Relaxed structures from a DFT study of SiHCH3 adsorbed on Ni/Si-terminated NiSi(010) (axes b < a < c)

They can include metastable forms and reference structures, such as a clean host or a free molecule. Learned potentials proposed many of the starting structures, and made any amorphous part.

A slab (CH4Ni40Si41), relaxed in rev-vdW-DF2 with the first 32 atoms held:
86
Lattice="11.2008 0 0 -5.6004 10.3126 0 0 0 22.5" pbc="T T F"
Ni 1.742 0.04 6
Ni 7.342 0.04 6
Si -0.473 0.931 6
Si 5.128 0.931 6
Ni 1.058 2.618 6
Ni 6.659 2.618 6
Si 3.273 3.509 6
Si 8.873 3.509 6
Ni 1.742 5.196 6
Ni 7.343 5.196 6
Si -0.473 6.087 6
Si 5.128 6.087 6
Ni 1.058 7.774 6
Ni 6.659 7.774 6
Si -2.328 8.666 6
Si 3.273 8.666 6
Si 2.328 1.647 7.682
Si 7.928 1.647 7.682
Ni -1.058 2.538 7.682
Ni 4.542 2.538 7.682
Si 0.473 4.225 7.682
Si 6.073 4.225 7.682
Ni -1.742 5.117 7.682
Ni 3.858 5.117 7.682
Si -3.273 6.803 7.682
Si 2.328 6.803 7.682
Ni -1.058 7.695 7.682
Ni 4.542 7.695 7.682
Si 0.473 9.382 7.682
Si 6.073 9.382 7.682
Ni -1.742 10.273 7.682
Ni 3.858 10.273 7.682
Ni 1.741 0.046 9.344
Ni 7.363 0.043 9.343
Si -0.458 0.945 9.344
Si 5.151 0.947 9.339
Si 3.265 3.511 9.345
Si 8.857 3.512 9.349
Ni 1.752 5.204 9.341
Si -0.435 6.093 9.331
Si -2.341 8.676 9.326
Ni 1.064 2.64 9.38
Ni 6.655 2.64 9.37
Ni 7.327 5.207 9.391
Si 5.122 6.098 9.354
Ni 1.074 7.788 9.36
Ni 6.645 7.783 9.358
Si 3.281 8.644 9.373
Si 2.349 1.624 11.023
Si 7.953 1.636 11.026
Ni -1.062 2.549 11.024
Ni 4.517 2.541 11.033
Ni -1.714 5.135 10.977
Ni 3.847 5.104 11.006
Si -3.23 6.838 11.011
Ni -1.058 7.715 10.975
Si 0.474 9.393 11.018
Si 6.053 9.352 11.032
Ni -1.711 10.274 10.991
Ni 3.876 10.271 11.003
Si 6.014 4.248 11.075
Si 0.486 4.256 11.068
Si 2.307 6.761 11.07
Ni 4.51 7.664 11.101
Ni 1.756 0.048 12.548
Ni 1.054 2.627 12.531
Ni 6.669 2.647 12.542
Ni 7.387 5.262 12.511
Ni 7.336 0.083 12.575
Si -0.386 0.886 12.642
Si 8.786 3.503 12.623
Si -0.456 6.106 12.639
Ni 1.026 7.836 12.57
Ni 6.72 7.824 12.577
Si 5.201 0.911 12.652
Si 3.18 3.401 12.711
Ni 1.692 5.239 12.732
Si -2.339 8.649 12.686
Si 3.182 8.678 12.664
Si 5.246 6.092 12.752
H 2.393 5.951 14.082
Si 3.732 5.064 14.212
C 3.925 4.831 16.069
H 4.855 4.284 16.277
H 3.077 4.252 16.463
H 3.962 5.804 16.58

A slab (CH4Ni40Si41), relaxed in rev-vdW-DF2 with the first 32 atoms held:
86
Lattice="11.2008 0 0 -5.6004 10.3126 0 0 0 22.5" pbc="T T F"
Ni 1.742 0.04 6
Ni 7.342 0.04 6
Si -0.473 0.931 6
Si 5.128 0.931 6
Ni 1.058 2.618 6
Ni 6.659 2.618 6
Si 3.273 3.509 6
Si 8.873 3.509 6
Ni 1.742 5.196 6
Ni 7.343 5.196 6
Si -0.473 6.087 6
Si 5.128 6.087 6
Ni 1.058 7.774 6
Ni 6.659 7.774 6
Si -2.328 8.666 6
Si 3.273 8.666 6
Si 2.328 1.647 7.682
Si 7.928 1.647 7.682
Ni -1.058 2.538 7.682
Ni 4.542 2.538 7.682
Si 0.473 4.225 7.682
Si 6.073 4.225 7.682
Ni -1.742 5.117 7.682
Ni 3.858 5.117 7.682
Si -3.273 6.803 7.682
Si 2.328 6.803 7.682
Ni -1.058 7.695 7.682
Ni 4.542 7.695 7.682
Si 0.473 9.382 7.682
Si 6.073 9.382 7.682
Ni -1.742 10.273 7.682
Ni 3.858 10.273 7.682
Si -0.457 0.947 9.336
Ni 1.066 2.627 9.341
Si 8.865 3.505 9.346
Si -0.453 6.097 9.334
Ni 6.647 7.787 9.337
Si -2.334 8.697 9.347
Si 3.248 8.654 9.339
Ni 1.745 0.063 9.381
Ni 7.343 0.053 9.352
Si 5.135 0.94 9.361
Ni 6.666 2.633 9.383
Si 3.263 3.513 9.352
Ni 1.747 5.203 9.359
Ni 7.339 5.204 9.358
Si 5.124 6.09 9.352
Ni 1.056 7.79 9.373
Ni -1.063 2.519 11.029
Ni 4.536 2.558 11.033
Si 0.451 4.188 11.007
Si 6.055 4.241 11.041
Ni -1.725 5.122 10.976
Ni 3.843 5.117 11.041
Si -3.25 6.814 11.003
Ni -1.07 7.73 10.995
Ni 4.493 7.678 11.033
Si 6.047 9.337 11.006
Ni 3.855 10.259 10.968
Si 2.321 1.69 11.092
Si 7.973 1.666 11.052
Si 2.286 6.755 11.09
Si 0.481 9.4 11.052
Ni -1.702 10.311 11.082
Ni 1.729 0.043 12.531
Ni 7.348 5.263 12.539
Ni 7.377 0.096 12.588
Si -0.388 0.817 12.59
Ni 6.764 2.72 12.584
Ni 1.021 7.8 12.585
Ni 6.666 7.798 12.559
Si 5.278 0.998 12.673
Si 3.228 3.506 12.695
Ni 1.609 5.141 12.658
Si -0.519 6.13 12.676
Si 5.208 6.066 12.674
Si -2.405 8.629 12.665
Si 3.17 8.633 12.66
Ni 1.04 2.631 12.793
Si 8.947 3.639 12.792
Si -0.242 4.078 14.083
H 0.592 2.572 14.307
C -0.223 4.494 15.92
H -0.831 5.388 16.12
H 0.81 4.688 16.248
H -0.621 3.652 16.506

A slab (CH4Ni40Si41), relaxed in rev-vdW-DF2 with the first 32 atoms held:
86
Lattice="11.2008 0 0 -5.6004 10.3126 0 0 0 22.5" pbc="T T F"
Ni 1.742 0.04 6
Ni 7.342 0.04 6
Si -0.473 0.931 6
Si 5.128 0.931 6
Ni 1.058 2.618 6
Ni 6.659 2.618 6
Si 3.273 3.509 6
Si 8.873 3.509 6
Ni 1.742 5.196 6
Ni 7.343 5.196 6
Si -0.473 6.087 6
Si 5.128 6.087 6
Ni 1.058 7.774 6
Ni 6.659 7.774 6
Si -2.328 8.666 6
Si 3.273 8.666 6
Si 2.328 1.647 7.682
Si 7.928 1.647 7.682
Ni -1.058 2.538 7.682
Ni 4.542 2.538 7.682
Si 0.473 4.225 7.682
Si 6.073 4.225 7.682
Ni -1.742 5.117 7.682
Ni 3.858 5.117 7.682
Si -3.273 6.803 7.682
Si 2.328 6.803 7.682
Ni -1.058 7.695 7.682
Ni 4.542 7.695 7.682
Si 0.473 9.382 7.682
Si 6.073 9.382 7.682
Ni -1.742 10.273 7.682
Ni 3.858 10.273 7.682
Si 3.242 3.505 9.341
Si 5.138 6.113 9.327
Ni 1.057 7.787 9.349
Ni 6.657 7.798 9.331
Si -2.33 8.678 9.341
Ni 1.746 0.046 9.372
Ni 7.359 0.054 9.359
Si -0.46 0.942 9.357
Si 5.142 0.943 9.35
Ni 1.046 2.634 9.371
Ni 6.673 2.63 9.394
Si 8.881 3.504 9.357
Ni 1.717 5.205 9.391
Ni 7.351 5.196 9.366
Si -0.466 6.084 9.351
Si 3.284 8.674 9.355
Si 2.342 1.637 11.042
Ni 4.499 2.541 11.028
Si 5.992 4.255 10.993
Ni -1.725 5.102 11.042
Ni 3.827 5.138 10.96
Si -3.245 6.817 10.969
Si 2.343 6.843 11.027
Ni -1.063 7.685 11.004
Ni 4.548 7.686 11.045
Si 0.463 9.374 11.014
Ni -1.713 10.273 11.017
Ni 3.907 10.27 11.033
Si 7.988 1.652 11.058
Ni -1.072 2.543 11.065
Si 0.424 4.239 11.09
Si 6.116 9.307 11.087
Ni 7.344 0.076 12.547
Ni 6.629 2.68 12.481
Ni 1.806 0.021 12.579
Si -0.299 0.888 12.613
Si 5.223 0.923 12.649
Ni 1.097 2.658 12.573
Ni 7.309 5.245 12.565
Ni 1.712 5.293 12.564
Ni 1.093 7.853 12.565
Si 3.194 3.565 12.656
Si 5.146 6.02 12.66
Ni 6.753 7.691 12.658
Si -2.306 8.639 12.728
Si 3.224 8.67 12.682
Si 8.747 3.512 12.773
Si -0.447 6.189 12.781
Si -2.538 6.47 13.932
H -1.715 3.322 14.072
C -2.678 6.39 15.811
H -2.474 5.361 16.147
H 7.505 6.665 16.125
H -1.955 7.069 16.285

A slab (CH4Ni40Si41), relaxed in rev-vdW-DF2 with the first 32 atoms held:
86
Lattice="11.2008 0 0 -5.6004 10.3126 0 0 0 22.5" pbc="T T F"
Ni 1.742 0.04 6
Ni 7.342 0.04 6
Si -0.473 0.931 6
Si 5.128 0.931 6
Ni 1.058 2.618 6
Ni 6.659 2.618 6
Si 3.273 3.509 6
Si 8.873 3.509 6
Ni 1.742 5.196 6
Ni 7.343 5.196 6
Si -0.473 6.087 6
Si 5.128 6.087 6
Ni 1.058 7.774 6
Ni 6.659 7.774 6
Si -2.328 8.666 6
Si 3.273 8.666 6
Si 2.328 1.647 7.682
Si 7.928 1.647 7.682
Ni -1.058 2.538 7.682
Ni 4.542 2.538 7.682
Si 0.473 4.225 7.682
Si 6.073 4.225 7.682
Ni -1.742 5.117 7.682
Ni 3.858 5.117 7.682
Si -3.273 6.803 7.682
Si 2.328 6.803 7.682
Ni -1.058 7.695 7.682
Ni 4.542 7.695 7.682
Si 0.473 9.382 7.682
Si 6.073 9.382 7.682
Ni -1.742 10.273 7.682
Ni 3.858 10.273 7.682
Ni 7.356 0.047 9.344
Si 5.17 0.943 9.315
Si 3.251 3.532 9.322
Ni 7.363 5.199 9.341
Si -2.356 8.659 9.34
Ni 1.724 0.049 9.377
Si -0.481 0.947 9.356
Ni 1.04 2.631 9.356
Ni 6.679 2.639 9.352
Si 8.896 3.497 9.38
Ni 1.738 5.209 9.358
Si -0.462 6.081 9.352
Si 5.14 6.111 9.353
Ni 1.068 7.78 9.38
Ni 6.651 7.794 9.382
Si 3.274 8.663 9.358
Ni 4.538 2.563 10.944
Ni -1.725 10.285 10.934
Si 2.369 1.682 10.995
Si 0.467 4.19 11.05
Si 6.073 4.239 11.012
Ni -1.715 5.098 11.044
Ni 3.887 5.123 11.006
Si -3.248 6.771 11.033
Ni -1.069 7.677 11.004
Si 0.427 9.39 11.001
Ni 3.854 10.275 11.015
Si 7.927 1.634 11.052
Ni -1.084 2.51 11.13
Si 2.359 6.801 11.057
Ni 4.511 7.714 11.076
Si 6.025 9.413 11.076
Ni 1.827 0.104 12.501
Ni 1.05 7.833 12.528
Ni 6.683 7.806 12.536
Ni 7.221 0.093 12.553
Ni 1.129 2.643 12.582
Ni 6.602 2.653 12.55
Ni 1.774 5.2 12.559
Ni 7.329 5.221 12.587
Si -0.352 6.063 12.646
Si 5.214 6.072 12.647
Si -2.388 8.649 12.621
Si 5.079 0.951 12.651
Si 3.272 3.463 12.682
Si 8.749 3.483 12.7
Si 3.174 8.704 12.744
Si -0.342 0.893 12.768
Si 4.234 9.913 14.489
H 7.854 1.049 15.035
H 5.249 9.198 15.334
C 8.61 0.494 15.613
H 9.146 1.211 16.254
H 2.49 10.082 16.257

A slab (CH4Ni40Si41), relaxed in rev-vdW-DF2 with the first 32 atoms held:
86
Lattice="11.2008 0 0 -5.6004 10.3126 0 0 0 22.5" pbc="T T F"
Ni 1.742 0.04 6
Ni 7.342 0.04 6
Si -0.473 0.931 6
Si 5.128 0.931 6
Ni 1.058 2.618 6
Ni 6.659 2.618 6
Si 3.273 3.509 6
Si 8.873 3.509 6
Ni 1.742 5.196 6
Ni 7.343 5.196 6
Si -0.473 6.087 6
Si 5.128 6.087 6
Ni 1.058 7.774 6
Ni 6.659 7.774 6
Si -2.328 8.666 6
Si 3.273 8.666 6
Si 2.328 1.647 7.682
Si 7.928 1.647 7.682
Ni -1.058 2.538 7.682
Ni 4.542 2.538 7.682
Si 0.473 4.225 7.682
Si 6.073 4.225 7.682
Ni -1.742 5.117 7.682
Ni 3.858 5.117 7.682
Si -3.273 6.803 7.682
Si 2.328 6.803 7.682
Ni -1.058 7.695 7.682
Ni 4.542 7.695 7.682
Si 0.473 9.382 7.682
Si 6.073 9.382 7.682
Ni -1.742 10.273 7.682
Ni 3.858 10.273 7.682
Ni 1.738 0.045 9.343
Si -0.457 0.934 9.348
Si 5.139 0.929 9.345
Si 3.26 3.521 9.339
Ni 7.354 5.205 9.34
Si -0.443 6.076 9.336
Si -2.342 8.679 9.336
Ni 7.338 0.05 9.382
Ni 1.057 2.629 9.356
Ni 6.662 2.63 9.357
Si 8.877 3.511 9.35
Ni 1.749 5.208 9.375
Si 5.133 6.118 9.352
Ni 1.061 7.791 9.352
Ni 6.657 7.801 9.382
Si 3.267 8.669 9.36
Si 2.346 1.612 11.008
Si 7.946 1.659 11.04
Ni -1.046 2.533 11.034
Ni 4.528 2.542 10.982
Si 6.052 4.234 11.009
Ni -1.695 5.104 11.027
Ni 3.872 5.154 11.008
Si -3.249 6.76 11.007
Ni -1.054 7.678 10.963
Si 0.429 9.398 11.05
Ni -1.735 10.259 11.027
Ni 3.865 10.292 11.021
Si 0.506 4.178 11.083
Si 2.321 6.826 11.056
Ni 4.504 7.728 11.083
Si 6.079 9.422 11.092
Ni 6.659 2.682 12.542
Ni 6.677 7.782 12.539
Ni 7.244 0.135 12.581
Ni 1.169 2.568 12.649
Ni 1.767 5.223 12.581
Ni 7.339 5.219 12.562
Ni 1.023 7.834 12.59
Si -2.405 8.556 12.586
Si -0.431 0.916 12.688
Si 3.293 3.544 12.67
Si 8.798 3.49 12.67
Si -0.377 6.059 12.66
Si 5.211 6.058 12.671
Si 3.131 8.729 12.685
Ni 1.761 0.055 12.79
Si 5.064 1.05 12.788
Si 3.058 1.505 14.079
H 2.198 0.018 14.306
C 3.054 1.912 15.919
H 3.703 2.774 16.126
H 2.03 2.153 16.244
H 3.407 1.046 16.499
